Computed values

Formula	System	Method	Remark	Result
a-InGaZnO4 model prepared by cooling at 270 K/ps	O atom (bonded to 1 In and 2 Ga; 3.02 Å from the defect) at interstitial H (charge +1; as a hydroxyl; nearest metals Zn at 2.6 Å, Ga at 2.7 Å, In at 2.7 Å, Zn at 2.7 Å and Zn at 2.8 Å)	HSE06 on r2SCAN geometries	such values missed their lab check; a learned potential made the glass	quadrupole coupling C_Q of ¹⁷O 4.55 MHz
α-quartz SiO2(0001) with a surface F density of 9.7 nm⁻²	etch step (*O)2SiF2 + HCl(g) → (*O)SiClF2 + *OH (HCl breaking the Si-O back bond), cell area 1.44 nm²	r2SCAN+rVV10	one edge is a state of the slab's back	calculated gap of the thin slab with its surface states (before the step) 6.57 eV; calculated gap of the thin slab with its surface states (at the transition state) 5.35 eV; calculated gap of the thin slab with its surface states (with the products adsorbed) 6.32 eV